Simulation summary

At the r²SCAN+rVV10 level, the band of the rock of BH2 bonded to Ge (one mode per cell) at the reacting site after the step BH3(g) → BH2* + H* (at neighbouring atoms of two dimers in one row (bare Si and bare Ge)) on bare silicon (001) surface with a 2×1 reconstruction (cell area 2.4 nm²) (remark: not checked against measurements; the product may have lower forms) shows an infrared intensity (per cell, field normal to the surface) of 0.1 km/mol. At the r²SCAN on HSE06 geometries level, Si-site As next to Si-site Sn in alpha-quartz SiO2 (charge 0, spin 1/2, about C1 symmetry, nucleus: O with 1 Si at 1.63 Å and 1 As at 1.75 Å, 1.75 Å from the atom with the most spin) (remark: this charge is never the stable one) shows a quadrupole coupling eQVzz/h of ¹⁷O of -7.24 MHz and a net spin on the atom (in its Voronoi cell) of 0.053 electrons. According to LAK ΔSCF on r²SCAN geometries, a Zn atom (with a share of the trapped electrons; neighbours O at 1.97 and 2.09 Å; nearest metal Ga at 2.42 Å; 1.5 Å from the defect) at an O vacancy with one H 3.4 Å away (charge -1; as H on metal; the missing O was bonded to 1 Ga and 3 Zn; the metals nearest to the vacant site are Zn at 1.5 Å, Ga at 1.6 Å, Zn at 2.8 Å, Zn at 3.3 Å and Zn at 3.4 Å) in amorphous indium gallium zinc oxide with an atomic ratio of In:Ga:Zn = 1:1:2 (remark: not checked against measurements; a learned potential made the glass; metals trap two of the electrons, and in HSE06 such forms are almost never as stable as charge +1; without the cell's charged background, about 0.2 eV higher per unit of positive charge) has a core-level Zn 2p binding-energy shift (relative to its element's mean in the defect-free film) of 0.61 eV. At the transition-state theory on PBEsol level, a palladium adatom on titanium (0001) (remark: the same calculation in r2SCAN+rVV10 missed its lab check on barriers; the program warned about an electronic state) shows a rate per path of hopping in the easiest direction (25 °C) of 5.2e+08 s⁻¹, a rate per path of hopping in the easiest direction (100 °C) of 2.9e+09 s⁻¹, a rate per path of hopping in the easiest direction (250 °C) of 2e+10 s⁻¹ and a rate per path of hopping in the easiest direction (400 °C) of 5.8e+10 s⁻¹. According to PW6B95-D3(BJ)//ωB97X-D3(BJ), the gas-phase oxidative addition IrCp(CO) + HBr → IrHCpBr(CO) (remark: the same calculation in ωB97M-V missed its lab check on transition metals' reaction enthalpies; strong spin-orbit coupling is left out) has a reaction enthalpy at 298 K of -255.8 kJ/mol. At the r²SCAN with half a core hole level, an O atom (neighbours Ga at 1.97 Å (which has 5 O), In at 2.17 Å (6 O), Ga at 2.18 Å (5 O), In at 2.19 Å (7 O)) in a-In-Ga-O (cation ratio In:Ga = 2:1) (undefected host, quenched structure no. 5, broadening width 1 eV, energies corrected to reproduce the experimental peak in ZnO) (remark: such values missed their lab check; a learned potential made the glass) shows an onset of the O K-edge absorption (where the cross-section reaches 0.25 Mb) of 531.73 eV, a centroid of the O K-edge absorption (over 528 to 548 eV) of 538.82 eV, a peak energy of the O K-edge absorption (1st of 4 peaks) of 533.6 eV, a peak energy of the O K-edge absorption (2nd of 4 peaks) of 536.5 eV, a peak energy of the O K-edge absorption (3rd of 4 peaks) of 538.7 eV and a peak energy of the O K-edge absorption (4th of 4 peaks) of 541.2 eV. At the r²SCAN-D4/SMD//B3LYP-D4 level, the aqueous cleavage of the Si-Sb bond of SiH2(OH)-SbH2 (a cluster model of antimony-doped silicon) by HF with H3O⁺ (reactants plus 3 explicit H2O, preformed etchant complex conc. 1 M, associative mechanism) (remark: this method missed its lab check; the change with temperature is unreliable) shows a log10 of the Eyring rate per bond in s⁻¹ (80 °C, 1 mol/L of preassociated etchant) of -0.1. According to r²SCAN+rVV10, WZ Al0.67Sc0.33N(0001) between (0001)-oriented ruthenium plates with no voltage across them (8 cation planes thick, ordered alloy with zigzag chains of the rarer cation, hcp Ru strained to fit the film, abrupt single-domain model, with 1 N added for each outermost cation at its top interface, polarized away from the top interface) (remark: not checked against measurements; includes any change in the interface's reconstruction) has an energy change from the stoichiometric interface (relative to N2 at 0 K, uncorrected) of 0.54 eV per N added. According to transition-state theory on r²SCAN+rVV10, a lone Sb adatom at a step of Al(100) whose edge runs along a close-packed row (remark: this method missed its lab check on barriers) has a rate per path of descending the step by a hop (25 °C) of 0.00022 s⁻¹, a rate per path of descending the step by a hop (100 °C) of 0.34 s⁻¹, a rate per path of descending the step by a hop (250 °C) of 1400 s⁻¹ and a rate per path of descending the step by a hop (400 °C) of 150000 s⁻¹. According to HSE06 on r²SCAN geometries, an O atom (bonded to 3 Ga; 2.86 Å from the defect) at interstitial H (charge -1; as H on metal; nearest metals Zn at 1.6 Å, Ga at 1.7 Å, Ga at 3.0 Å, Ga at 3.1 Å and Ga at 3.6 Å) in a-Ga-Zn-O (cation ratio Ga:Zn = 5:1) (remark: such values missed their lab check; a learned potential made the glass; usually not the lowest form at this charge) has a quadrupole coupling C_Q of ¹⁷O of 5.68 MHz. According to binary-encounter-Bethe (BEB) theory on Hartree-Fock orbitals with an ωB97M-V threshold, gaseous Ge(NHMe)(NEtMe) (name: (ethylmethylamido)(methylamido)germanium) (remark: this method missed its lab check) has a peak total electron-impact ionization cross section of 19.1 Å². According to PBEsol on HSE06 geometries, Zr-site Ge next to Zr-site Sr in m-ZrO2 (charge -1, spin 1/2, about C1 symmetry, nucleus: Sr with 7 O at 2.29 to 2.57 Å, part of the defect, 4.45 Å from the atom with the most spin) (remark: this charge is never the stable one; the sign means little, as η is near 1) has a quadrupole coupling eQVzz/h of ⁸⁷Sr of -81.3 MHz.